1. V4Mo5 (space group #12), (110)-oriented surface, t_film = 14.9 Å: vdW-DF2 (remark: doubtful: it includes the strain energy of another functional's geometry) surface energy σ 2.5 J/m^2
2. Ca6Si2SO (space group #12): r2SCAN Debye temperature derived from elastic moduli 372.0 K